DFT results

| compound | symmetry | case | functional | result |
|---|---|---|---|---|
| Mg2SeTe | R-3m | -0.5% strain applied along the [1-100] axis | optB88-vdW | ΔE vs. the undeformed cell 0.180 meV per atom; σ (uniaxial, tension positive) -0.480 GPa |
| Zn3S2Se | R3m | ε_biax = +4.5% in the (0001) plane | LDA | ΔE vs. the undeformed cell 34.47 meV per atom; avg. in-plane stress (+ = tension) 5.753 GPa |
| MgCd2S3 | P-3m1 | ε_biax = -0.5% in the (0001) plane | LDA | ΔE vs. the undeformed cell 0.453 meV per atom; avg. in-plane stress (+ = tension) -0.774 GPa |
| AgGa3As2Se2 | P-4m2 | ε_biax = +2.4% in the (110) plane | r²SCAN | ΔE vs. the undeformed cell 7.182 meV per atom; avg. in-plane stress (+ = tension) 1.955 GPa |
| In2Ga2PAs3 | R3m | ε_biax = +1% in the (10-10) plane | r²SCAN | ΔE vs. the undeformed cell 2.056 meV per atom; avg. in-plane stress (+ = tension) 1.303 GPa |
| InAlPAs | Pmm2 | -2.4% biaxial strain in the (010) plane | MACE-MPA-0+D3(BJ) (machine-learned potential) | ΔE vs. the undeformed cell 12.88 meV per atom; avg. in-plane stress (+ = tension) -3.603 GPa |
| Cd2Zn2S3Te | R3m | -2% biaxial strain in the (0001) plane | GGA-PBEsol | ΔE vs. the undeformed cell 6.124 meV per atom; avg. in-plane stress (+ = tension) -2.116 GPa |
| dilithium peroxide | C2/m | ε = -3.6% along [010], all other strain components zero | GGA-PBEsol | ΔE vs. the undeformed cell 5.538 meV per atom; σ (uniaxial, tension positive) -4.835 GPa |
| NaZn2GaO4 | I-42m | ε_biax = +1% in the (110) plane | CHGNet 0.3.0 (machine-learned potential) | ΔE vs. the undeformed cell 1.054 meV per atom; avg. in-plane stress (+ = tension) 1.323 GPa |
| C38-type manganese aluminum germanide | - | (110) biaxial strain, ε∥ = +2%, ε⊥ = 0 | MACE-MPA-0 (machine-learned potential) | ΔE vs. the undeformed cell 9.790 meV per atom; avg. in-plane stress (+ = tension) 4.929 GPa |
| 3R graphite (carbon) | - | ε_biax = -3.6% in the (0001) plane | r2SCAN+rVV10 | ΔE vs. the undeformed cell 100.5 meV per atom; avg. in-plane stress (+ = tension) -55.85 GPa |
| tristrontium aluminate | I4/mmm | ε_biax = -0.8% in the (001) plane | GGA-PBEsol | ΔE vs. the undeformed cell 1.803 meV per atom; avg. in-plane stress (+ = tension) -2.619 GPa |
| SrCaBi2O6 | R3 | ε_biax = -1.5% in the (10-10) plane | r²SCAN | ΔE vs. the undeformed cell 2.945 meV per atom; avg. in-plane stress (+ = tension) -2.106 GPa |
| YSc2In2N5 | Cm | ε_biax = +4.5% in the (001) plane | r²SCAN | ΔE vs. the undeformed cell 48.13 meV per atom; avg. in-plane stress (+ = tension) 11.82 GPa |
| BeMgCd2Te4 | P-42m | (001) biaxial strain, ε∥ = +1.6%, ε⊥ = 0 | r²SCAN | ΔE vs. the undeformed cell 4.667 meV per atom; avg. in-plane stress (+ = tension) 1.435 GPa |
| Cd3STe2 | Imm2 | ε_biax = -3% in the (001) plane | PBEsol+D4+SOC | ΔE vs. the undeformed cell 7.452 meV per atom; avg. in-plane stress (+ = tension) -1.361 GPa |
| rock salt lead monotelluride | Fm-3m | +1.2% strain applied along the [111] axis | GFN1-xTB (tight binding) | ΔE vs. the undeformed cell 0.581 meV per atom; σ (uniaxial, tension positive) 0.499 GPa |
| LaTiPt2Zn | I-4m2 | ε_biax = +2.25% in the (100) plane | SevenNet-l3i5 (machine-learned potential) | ΔE vs. the undeformed cell 4.285 meV per atom; avg. in-plane stress (+ = tension) 1.524 GPa |
| Sb4Se3 | R-3m | ε = +2% along [1-100], all other strain components zero | LDA | ΔE vs. the undeformed cell 3.066 meV per atom; σ (uniaxial, tension positive) 1.864 GPa |
| InGa3Te2S2 | P3m1 | strained +1.12% in shear between [1-100] and [11-20] | r2SCAN+D3(BJ) | ΔE vs. the undeformed cell 0.317 meV per atom; shear stress τ 0.337 GPa |
| Ca2N2S | C2/c | ε = +1.6% along [010], all other strain components zero | SevenNet-l3i5 (machine-learned potential) | ΔE vs. the undeformed cell 1.103 meV per atom; σ (uniaxial, tension positive) 1.234 GPa |
| CsAlSeS | Ama2 | ε = +1% along [001], all other strain components zero | MS2 | ΔE vs. the undeformed cell -0.070 meV per atom; σ (uniaxial, tension positive) 0.155 GPa |
| PtSnSeS2 | C2/m | ε_biax = -1.5% in the (010) plane | optB88-vdW | ΔE vs. the undeformed cell 1.793 meV per atom; avg. in-plane stress (+ = tension) -0.770 GPa |
| MgGa2Se3Te | P1 | -0.75% strain applied along the [010] axis | vdW-DF2 | ΔE vs. the undeformed cell 0.147 meV per atom; σ (uniaxial, tension positive) -0.217 GPa |